## Ba₂PdCuP₂ (space group P6̄m2)
r2SCAN meta-GGA results
real part of the dielectric function at 633 nm: 5.5
dielectric loss factor ε″ at 633 nm wavelength: 7.0

## NbCoIrZn (space group F-43m)
r2SCAN meta-GGA results
real part of the dielectric function at 633 nm: 16
dielectric loss factor ε″ at 633 nm wavelength: 23

## MgPd₆In (space group P6̄m2)
r2SCAN meta-GGA results
real part of the dielectric function at 633 nm: -8.0
dielectric loss factor ε″ at 633 nm wavelength: 20

## Pd3Te2Se6 (space group R-3)
r2SCAN meta-GGA results
real part of the dielectric function at 633 nm: 2.3
dielectric loss factor ε″ at 633 nm wavelength: 14

## Mg₂Zn₁₁ (space group Pm3̄)
r2SCAN meta-GGA results
real part of the dielectric function at 633 nm: -16
dielectric loss factor ε″ at 633 nm wavelength: 55

## LaTiIr₂Zn (space group I4̄m2)
r2SCAN meta-GGA results
real part of the dielectric function at 633 nm: 9.6
dielectric loss factor ε″ at 633 nm wavelength: 27

## Y₃Pt₅ (space group Cmmm)
r2SCAN meta-GGA results
real part of the dielectric function at 633 nm: -5.8
dielectric loss factor ε″ at 633 nm wavelength: 19

## CePt4In (space group F-43m)
r2SCAN meta-GGA results
real part of the dielectric function at 633 nm: 8.5
dielectric loss factor ε″ at 633 nm wavelength: 25

## Sr3Zn2Ge2 (space group C2/m)
r2SCAN meta-GGA results
real part of the dielectric function at 633 nm: 3.3
dielectric loss factor ε″ at 633 nm wavelength: 16

## Sc₄MgAg (space group P4/mmm)
r2SCAN meta-GGA results
real part of the dielectric function at 633 nm: -3.6
dielectric loss factor ε″ at 633 nm wavelength: 19

## LaAu₄GaAl₈ (space group I4/mmm)
r2SCAN meta-GGA results
real part of the dielectric function at 633 nm: 0.91
dielectric loss factor ε″ at 633 nm wavelength: 11

## TaVCrRu (space group P4mm)
r2SCAN meta-GGA results
real part of the dielectric function at 633 nm: 2.5
dielectric loss factor ε″ at 633 nm wavelength: 32

## RhCu₄Zn₅ (space group P4/mmm)
r2SCAN meta-GGA results
real part of the dielectric function at 633 nm: -14
dielectric loss factor ε″ at 633 nm wavelength: 9.3

## CrFeIr (space group P6̄m2)
r2SCAN meta-GGA results
real part of the dielectric function at 633 nm: 9.3
dielectric loss factor ε″ at 633 nm wavelength: 37

## NbW₂MoS₈ (space group Pmm2)
r2SCAN+rVV10 results
real part of the dielectric function at 633 nm: 13
dielectric loss factor ε″ at 633 nm wavelength: 3.1

## BaNiSi₃ (space group Cmcm)
r2SCAN meta-GGA results
real part of the dielectric function at 633 nm: -0.42
dielectric loss factor ε″ at 633 nm wavelength: 17

## gamma-Au₉In₄
r2SCAN meta-GGA results
real part of the dielectric function at 633 nm: -22
dielectric loss factor ε″ at 633 nm wavelength: 19

## TiCrRhZn (space group F4̄3m)
r2SCAN meta-GGA results
real part of the dielectric function at 633 nm: 3.6
dielectric loss factor ε″ at 633 nm wavelength: 27

## LaNiPdSb₂ (space group P4/nmm)
r2SCAN meta-GGA results
real part of the dielectric function at 633 nm: 0.81
dielectric loss factor ε″ at 633 nm wavelength: 16

## CdBi₂ (space group C2/m)
r2SCAN+rVV10 results
real part of the dielectric function at 633 nm: -24
dielectric loss factor ε″ at 633 nm wavelength: 24

## LaAu₄InAl₂ (space group R3̄m)
r2SCAN meta-GGA results
real part of the dielectric function at 633 nm: 2.7
dielectric loss factor ε″ at 633 nm wavelength: 26

## Ti₉W₄Co (space group P6₃/mmc)
r2SCAN meta-GGA results
real part of the dielectric function at 633 nm: 1.5
dielectric loss factor ε″ at 633 nm wavelength: 27

## VS₂ (space group P6₃mc)
r2SCAN+rVV10 results
real part of the dielectric function at 633 nm: 6.3
dielectric loss factor ε″ at 633 nm wavelength: 16

## ZrPd₆Au₅ (space group Cmmm)
r2SCAN meta-GGA results
real part of the dielectric function at 633 nm: -0.87
dielectric loss factor ε″ at 633 nm wavelength: 26

## Sc₂PdIn (space group P4/mmm)
r2SCAN meta-GGA results
real part of the dielectric function at 633 nm: 0.02
dielectric loss factor ε″ at 633 nm wavelength: 12

## Y₂Cu₇Al (space group P4̄m2)
r2SCAN meta-GGA results
real part of the dielectric function at 633 nm: -12
dielectric loss factor ε″ at 633 nm wavelength: 9.4

## Ba₃Zn₂In₃ (space group Cmcm)
r2SCAN meta-GGA results
real part of the dielectric function at 633 nm: 2.5
dielectric loss factor ε″ at 633 nm wavelength: 18

## Mg2Rh2B (space group Cmmm)
r2SCAN meta-GGA results
real part of the dielectric function at 633 nm: 0.41
dielectric loss factor ε″ at 633 nm wavelength: 14

## Hf₆MoAl (space group I4/mmm)
r2SCAN meta-GGA results
real part of the dielectric function at 633 nm: -0.39
dielectric loss factor ε″ at 633 nm wavelength: 24

## Ni₃Zn₂Al (space group P3̄m1)
r2SCAN meta-GGA results
real part of the dielectric function at 633 nm: -5.2
dielectric loss factor ε″ at 633 nm wavelength: 11

## Sc₆Rh₅Ir (space group Cmmm)
r2SCAN meta-GGA results
real part of the dielectric function at 633 nm: -7.0
dielectric loss factor ε″ at 633 nm wavelength: 10

## Hf₃ZrAl₈ (space group R3m)
r2SCAN meta-GGA results
real part of the dielectric function at 633 nm: 5.0
dielectric loss factor ε″ at 633 nm wavelength: 32